Simulation summary

Crystal; Case; Method; Remark; Gibbs energy barrier at 25 °C (largest rise from the reactants or any minimum reached first) [kJ/mol]; Log10 of the Eyring rate per bond in s⁻¹ (25 °C, 1 mol/L of etchant)
the aqueous cleavage of the Si-N bond of Si(OH)F2-NHSiH3 (a cluster model of silicon nitride) by HF2⁻; 3 further explicit waters, etchant at 1 mol/L, associative path; ωB97M-V/C-PCM//B3LYP-D4; "this method missed its lab check; ωB97M-V's Si-N barriers are far below those from measured etch rates"; 21.3; 9.1